The (113) face of RhRuGe$_3$ in P$\bar{4}$c2, tetragonal was studied in DFT (r2SCAN) (remark: perhaps lowered by a distortion), where its surface energy equals 0.83 J/m2.